compound & symmetry & case & theory & remark & result \\
\hline
TlMgBiBr$_6$ & P312 & - & PET-OMat-S (machine-learned potential) & - & elastic constant C$_{44}$ 5.22 GPa; Voigt-Reuss-Hill Poisson ratio ν$_{VRH}$ 0.327; polycrystalline longitudinal sound velocity 2.150 km/s; shear sound speed (polycrystalline) 1.091 km/s; Debye temperature from elastic wave velocities 108.8 K \\
IrSbS & P2$_1$3 & in the CoSbS lattice & DD-r2SCANH & - & computed minimum vertical band gap 2.359 eV \\
Pt$_4$GeSi & P4/mmm & - & HSE06 & - & density of states within about 0.2 eV of the Fermi energy 0.197 states/eV per atom \\
Zr$_2$Mo$_3$Ir & R-3m & shear strain of +1.5% between the [11-20] and [1-100] directions & PET-MAD-S 1.6 (machine-learned potential) & without LO-TO splitting & top zone-centre optical mode 296 cm-1 \\
Ta2Al3Pb & Fmmm & - & HSE06 & - & bulk modulus B 104 GPa \\
La$_2$HfZrGe$_2$ & Immm & - & BEEF-vdW & - & volume 25.5 Å³/atom \\
Pb5C2Ge3 & Cm & - & PET-OMat-S (machine-learned potential) & - & lowest optical-branch frequency at the BZ center (negative for an imaginary mode) 30.04 cm-1 \\
Zr$_2$TaNb$_5$O$_{12}$ & P1 & - & r²SCAN & - & ε(0) 13.9 \\